compound, case, method, nearest Mo neighbor distance of the Pd solute [angstrom], Bader charge of the palladium solute [e], Pd solute Voronoi volume [Å³]
Pd at the Σ3 (112)[1-10] symmetric tilt grain boundary of bcc Mo, "site of lowest segregation energy, one solute atom per 0.73 nm²", r2SCAN, 2.69, -0.89, 16.1